Computed values

MnAu2Ga in Fm-3m by DFT-HSE06 => energy of formation -0.29 eV per atom
HgZn3S2Te2 in P3m1 by DFT-HSE06 => energy of formation -0.56 eV per atom
Ni4GaAl3 in P4/mmm by DFT-PBEsol => energy of formation -0.61 eV per atom
LaAgGa2Al in I-4m2 by DFT-PBEsol => energy of formation -0.55 eV per atom
K2Mg3SnP4 in C222 by DFT-r2SCAN => energy of formation -0.64 eV per atom
Ta2VIr3Rh3Zn3 in Imm2 by MACE-MPA-0 (machine-learned potential) => energy of formation -0.54 eV per atom
Nb5Mn in Cmmm by DFT-HSE06 => energy of formation 0.26 eV per atom
Ti4V4C3N in I4mm by vdW-DF-cx (remark: doubtful: it includes the strain energy of another functional's geometry) => energy of formation -0.88 eV per atom
Cd5S3Se2 in I-4m2 by PET-OMat-S (machine-learned potential) => energy of formation -0.63 eV per atom
HfTi2Pt4Sb4 in I-42m by DFT (LDA) (remark: doubtful: it includes the strain energy of another functional's geometry) => energy of formation -0.79 eV per atom
half-Heusler LiCdSb by RPA@r²SCAN => energy of formation -0.46 eV per atom
ScPt2Ag in I4/mmm by PET-MAD-S 1.6 (machine-learned potential) => energy of formation -0.87 eV per atom
CSbO3 in R-3m by DFT (LDA) => energy of formation -1.32 eV per atom
In3Ga2P4Sb in Cm by DFT-r2SCAN => energy of formation -0.36 eV per atom
MgCd4Hg3Te8 in P3m1 by N12 => energy of formation -0.32 eV per atom
Na2AlF5 in P4/mmm by DFT (LDA) => energy of formation -3.42 eV per atom